DFT results

* nitrogen substituting for oxygen in amorphous InGaZnO$_4$ generated with a cooling rate of 3 K/ps, at an O site originally bonded to Ga at 1.85 Å, Zn at 1.97 Å, Zn at 2.14 Å, In at 2.21 Å, Fermi level at the conduction band minimum, against ½N2 and ½O2: DD-PBE0 (remark: a learned potential made the glass; not checked against measurements, and a related check on crystals missed; a single hole may be bound too weakly; one site in one model) formation energy (charge 0) 4.71 eV
* InF3(01-12), reaction In* + 3 F* + 3 CH3OH(g) → In vacancy + In(OCH3)3(g) + 3 HF(g) at a top In atom (originally bonded to 6 F), 1.17 nm² cell: r²SCAN+rVV10 (remark: this method missed its lab check on which materials etch) overall reaction energy per atom removed 6.14 eV
* a-Ga$_2$O$_3$, Ga atom (bonded to 5 O; 3.92 Å from the defect) at an O vacancy (charge +2; the missing O was bonded to 3 Ga; nearest metals Ga at 2.1 Å, Ga at 2.4 Å, Ga at 3.0 Å, Ga at 3.2 Å and Ga at 3.5 Å): LAK on r²SCAN geometries (remark: such values missed their lab check; a learned potential made the glass; the structure isn't a minimum in HSE06; includes a lasting rearrangement of the glass) quadrupole coupling C_Q of ⁷¹Ga 10.0 MHz
* amorphous indium zinc oxide with an atomic In:Zn ratio of 1:5, O atom (bonded to 2 In and 2 Zn; to 2 In and 3 Zn without the defect; 2.44 Å from the defect) at an O vacancy (charge +2; the missing O was bonded to 3 In; nearest metals In at 2.1 Å, In at 2.3 Å, In at 2.9 Å, Zn at 2.9 Å and Zn at 3.1 Å): DFT-r2SCAN (remark: such values missed their lab check; a learned potential made the glass; includes a lasting rearrangement of the glass) quadrupole coupling C_Q of ¹⁷O -1.12 MHz, field-gradient asymmetry η 0.45
* SrRuO$_3$/t-PbTiO$_3$ (P4mm)/SrRuO$_3$ (001) junction with SrO-terminated electrodes at zero bias (short circuit), 25 cation planes thick, ending in TiO2, cubic perovskite SrRuO3 strained to fit the film, abrupt single-domain model: RPBE on r²SCAN+rVV10 geometries (remark: the same calculation in r2SCAN+rVV10 missed its lab check; sensitive to spin; carriers spilled into the film in r2SCAN+rVV10, so barriers and fields reflect a pinned band edge, not the interface; includes any change in the interface's bonding) change in the electron barrier on polarization switching (pointing away from the electrode minus toward it) 1.74 eV
* the gas-phase dissociative ionization e⁻ + Te(OH) → Te + OH⁺ + 2 e⁻: PBE0-D3(BJ)//ωB97X-D3(BJ) (remark: not checked against measurements) thermochemical threshold energy at 0 K 15.55 eV
* non-crystalline SiO$_2$ carrying 4.1 Si-CH$_3$ terminations per nm² of surface, C atom (in a molecule with no bond to the surface; bonded to N and 2 C) of intact adsorbed aniline, coverage 0.69 per nm²: PBEsol ΔSCF on r²SCAN+rVV10 geometries (remark: not checked against measurements; one small patch, and a learned potential made the glass) core-level C 1s binding-energy shift (relative to C bonded to N and 2 C in gaseous aniline) -1.30 eV
* reaction Si3H8* + I* → SiH3SiH2SiH2* + HI* on Sc/Si-terminated ScSi(010) (axes c < a < b): r²SCAN+rVV10//rev-vdW-DF2 (remark: the same calculation in rev-vdW-DF2 missed its lab check; the program warned about an electronic state; only an estimate, as no saddle converged) activation barrier from the separately adsorbed reactants 2.82 eV
* bare ($\bar{1}$11) surface of monoclinic ZrO$_2$, top Zr atom (originally bonded to 6 O) carrying 4 tfac (the surface has 4 H on its O atoms; tfac = trifluoroacetylacetonate), 1.33 nm² cell: r²SCAN+rVV10 (remark: a state may be metastable; crowded by its periodic images) Bader charge of the Zr atom 2.73 e, total Bader charge of the ligands -3.17 e, outward displacement of the Zr atom 1.97 Å, length of the Zr atom's shortest bond to the surface 1.93 Å, number of the Zr atom's remaining bonds to the surface 2
* clean Mo(110), C atom (bonded to H, 2 C and Mo, and to Mo of the surface; C-C 1.44 to 1.48 Å, C-Mo 2.40 Å, C-surface Mo 2.55 Å; one of 2 alike) of intact adsorbed Mo(C6H6)2, coverage 0.89 per nm²: RPBE ΔSCF on r²SCAN+rVV10 geometries (remark: not checked against measurements; partly dissociated, with a bond stretched by over 18%; at best metastable, as a reacted form is lower) core-level C 1s binding-energy shift (relative to C bonded to H, 2 C and Mo in gaseous Mo(C6H6)2, after adding the adsorbate-free surface's work function) -0.98 eV
* bare Ru(0001), reaction [C6H15O3Si]* + Ru(PhEt)(Et-chd) → [C6H15O3Si]Ru(PhEt)* + Et-chd (Ru(PhEt)(Et-chd) = (1-ethyl-1,4-cyclohexadiene)(ethylbenzene)ruthenium) at a full inhibitor layer of trimethoxy(propyl)silane (bound by Si(nPr)(OMe)3 → SiC6H15O3* + ½ H2; 1.9 per nm²), 1.57 nm² cell, gas at 10 Pa: transition-state theory on rev-vdW-DF2//r²SCAN+rVV10 (remark: not checked against measurements; from a constrained structure, not a true saddle; the products lie above the transition state; with estimated vibrations) Arrhenius activation energy of the reaction from the adsorbed state (250 °C) 2.49 eV, log10 of the rate constant of the reaction from the adsorbed state in s⁻¹ (250 °C) -9.0, log10 of the reaction probability per collision (250 °C) -24.4
* H-terminated Si(001)-(2×1), reaction GeH4(g) + H* → GeH3* + H2(g) (exchange with a surface group; the molecule's Ge atom gives one of its own H atoms to the leaving group, and takes the surface's) at a surface Si atom, 2.36 nm² cell: RPBE//r²SCAN+rVV10 (remark: not checked against measurements) activation barrier (from the adsorbed state) 1.99 eV, transition-state energy (relative to the separated reactants) 2.17 eV, reverse barrier (from the adsorbed products) 2.26 eV, overall barrier (largest rise from any state to a later one, desorption included) 2.17 eV
* gaseous Ir(thd), name: (2,2,6,6-tetramethyl-3,5-heptanedionato)iridium: ωB97M-V//ωB97X-D3(BJ) change in the cation's energy on relaxing from the neutral's geometry -0.03 eV
* the gas-phase ion-pair formation e⁻ + HfF4(py) → HfF3(py)⁺ + F⁻ + e⁻, py: pyridine: ωB97M-V//ωB97X-D3(BJ) (remark: not checked against measurements) thermochemical threshold energy at 0 K 8.87 eV
* 3-atom Ru nanocluster on a single-layer 1T-HfS$_2$ nanosheet, unreacted with the surface: r²SCAN+rVV10 (remark: this method missed its lab check; a much lower form may have been missed; rests on an intact structure that is metastable against reacting with the surface; the heaped form may be barely stable, or a saddle) energy of the heaped or upright form less the flat-lying form 4.65 eV
* α-AlF3(11-20), reaction Al* + F* + H(Me2amd)(g) → Al(Me2amd)* + HF(g) (Me2amd = N,N'-dimethylacetamidinate) at a top Al atom (originally bonded to 5 F), 1.39 nm² cell: HSE06-D3(BJ)//r²SCAN+rVV10 (remark: not checked against measurements) reaction energy of the ligand's uptake -0.90 eV
* zinc-blende InP (F-43m), interstitial O, charge 0, atom: In with 1 O at 2.09 Å and 3 P at 2.52 to 2.53 Å, 2.1 Å from the defect: DFT-r2SCAN Bader charge of In (ground state) 0.99 e, change in the Bader charge of In (from the perfect crystal) 0.17 e
* a-InGaZnO (In:Ga:Zn = 1:4:1), O atom (bonded to 2 Ga and 1 Zn at 1.84 to 2.01 Å), defect-free, quenched sample 2: r²SCAN with semicore states (remark: such values missed their lab check; a learned potential made the glass) quadrupole coupling C_Q of ¹⁷O 5.34 MHz
* orthorhombic Rh$_2$Si (Pnma), (1 0 1) surface, outer planes as cut: Rh/Si/Rh/Rh at depths of 0.0/0.2/0.6/1.4 Å, axes: 5.5 × 3.9 × 7.4 Å: optB88-vdW//rev-vdW-DF2 (remark: not checked against measurements) work function 4.72 eV
* wurtzite GaN doped with 8.33% B on the cation sites, (0001) film at 0% biaxial strain, one quasi-random Ga44B4N48 cell, lowest unconstrained path found for polarization reversal in 48 formula units: r²SCAN+rVV10 volume per cation site (at the transition state) 22.03 Å³, c/a ratio (at the transition state) 1.667, calculated band gap (at the transition state) 2.44 eV
* (10$\bar{1}$0) 180° domain wall in wurtzite Al$_{0.750}$Gd$_{0.250}$N, the zigzag inversion boundary IDB*, one random arrangement of 216 sites: r²SCAN+rVV10 lattice constant a (of a single domain) 3.297 Å, lattice constant c (of a single domain) 5.149 Å
* gaseous Ge(tBu)Cl3, name: (tert-butyl)trichlorogermane: binary-encounter-Bethe (BEB) theory on Hartree-Fock orbitals with an ωB97M-V threshold (remark: not checked against measurements) total electron-impact ionization cross section at 100 eV 21.0 Å², total electron-impact ionization cross section at 200 eV 16.5 Å², total electron-impact ionization cross section at 500 eV 9.52 Å², total electron-impact ionization cross section at 1000 eV 5.73 Å²
* the gas-phase dissociation SiH(NSi2H6) → Si(NSi2H6) + H: B2GP-PLYP-D3(BJ)//ωB97X-D3(BJ) (remark: not checked against measurements) bond dissociation energy at 0 K 3.10 eV
* the gas-phase reaction SiMe(OMe)3 → Si(OMe)3 + Me: PBE0-D3(BJ) Si-C distance to the leaving ligand in the reactant 1.848 Å, total Wiberg-Mayer bond order to the leaving ligand 0.83, relaxed force constant of the bond that breaks 310 N/m, Bader charge on the leaving ligand in the reactant -0.70 e, electronic dissociation energy to unrelaxed fragments 447 kJ/mol
* surface reaction SiH$_3$N(C(CH$_3$)(NCH$_3$))(CH$_3$)(ads) → Me-amd(ads) + SiH$_3$(ads) on NiSi(111) (Ni/Si termination), Me-amd: N,N'-dimethylacetamidinate: rev-vdW-DF2 (remark: this method missed its lab check; it probably has a faster way to split) activation barrier from the adsorbed reactant 0.70 eV, energy of the transition state relative to the gas-phase reactant -1.67 eV
* gas-phase dissociation RhCp(NCMe) → RhCp + MeCN, NCMe: acetonitrile: B2GP-PLYP-D3(BJ)//ωB97X-D3(BJ) (remark: not checked against measurements) bond dissociation energy at 0 K 1.20 eV
* Si (Fd-3m) with Sb on 3.12% of the Si sites (1.5×10²¹ cm⁻³), periodic array of neutral dopants, at the undoped r2SCAN lattice, no spin-orbit coupling: HSE06 on r²SCAN geometries (remark: not checked against measurements) Fermi level above the conduction band edge 0.373 eV
* ZnO (zinc oxide), manganese interstitial defect (Mn$_\text{i}$): r²SCAN with HSE06 band edges (remark: a lower state may be missing; a charge may not be stable; a further charge may be stable) highest stable charge 4 e
* clean (110)-oriented RuAl surface, C atom (in C2H6N; bonded to 3 H and N) of reacted Sn(NMe2)4 (split into C6H18N3Sn (on Al and Ru) and C2H6N (on Al and Ru)), coverage 1.00 per nm²: RPBE ΔSCF on r²SCAN+rVV10 geometries (remark: its lab check passed, but had no case like this; other products may be lower) core-level C 1s binding energy (from the Fermi level, calibrated to one measured line) 285.11 eV
* amorphous Si3N4 with 4.3 F and 4.3 NH per nm², etch step (*N)3SiF + HCl(g) → (*N)2SiClF + *NH (HCl breaking the Si-N back bond), at the Si that starts bonded to F at 1.58, N at 1.73, N at 1.77 and N at 1.80 Å, whose 1.77 Å bond breaks, 1.16 nm² cell: RPBE//r²SCAN+rVV10 (remark: r2SCAN+rVV10 missed its lab check on barriers; a higher saddle may lie on the way; its edge-sharing tetrahedra may be unusually reactive; one patch of a glass that a learned potential made; one site of one small amorphous model; the saddle covers only a later part of the step; the saddle covers only part of the step; the surface is metastable, as it has a lower form) reverse barrier 0.31 eV
* monoclinic (P21/c) Hf$_{0.5}$Zr$_{0.5}$O$_2$ with Al on 6.25% and Si on 3.12% of cation sites and compensating vacancies on 1.56% of O sites, stress-free, one quasi-random Zr15Hf14Al2SiO63 cell: r²SCAN+rVV10 effective coordination number of Al 5.3, mean bond length of Al 1.930 Å, effective coordination number of Hf 6.4, mean bond length of Hf 2.115 Å, effective coordination number of Zr 6.3, mean bond length of Zr 2.121 Å
* cubic Y2O3 (Ia-3), Ta on Y's site, on the 24d site with 6 O neighbours at a mean 2.28 Å: G0W0@r²SCAN + r²SCAN relaxation energies (remark: spin-orbit coupling matters here, and is left out; less sure for a partly filled d or f shell; the carriers may be the host's own; a charge may not be stable; the host's gap may be too narrow; not converged with the cell's size; not checked against measurements) transition level above valence band (0/-1) 5.56 eV